Li at an Zr site in a-Ru50Zr50, mean across local environments, one per site / RPBE on r2SCAN geometries (remark: the same calculation in r2SCAN missed its lab check; a learned potential made the glass; some hops end in hardly any well; only 1 site gave a value; sites were chosen for an easy hop of the host's atom) / vacancy-hop activation energy relative to Zr self-diffusion (migration barrier difference minus binding energy): -0.14 eV
Si on Zr's site in amorphous Ni50Zr50, mean over sites / PBEsol on r2SCAN geometries (remark: the same calculation in r2SCAN missed its lab check; a learned potential made the glass; some hops differ from the host atom's; only 1 site gave a value; sites were chosen for an easy hop of the host's atom) / vacancy-hop activation energy relative to Zr self-diffusion (migration barrier difference minus binding energy): 0.32 eV